Calculated properties

Re substituting for Sr in tetragonal SrHfO3 in I4/mcm (1 in 6) was studied in DFT-PBEsol, where its substitution energy E_sub equals 10.78 eV.